Simulation summary

## monoclinic HfO2 in P21/c, La on Hf's site next to interstitial Cu, charge +1, spin 1/2, about C1 symmetry
DD-PBE0 on HSE06 geometries results
net spin on all the Cu atoms: 0.62 electrons
net spin on all the Hf atoms: -0.01 electrons
net spin on all the La atoms: 0.00 electrons
net spin on all the O atoms: 0.39 electrons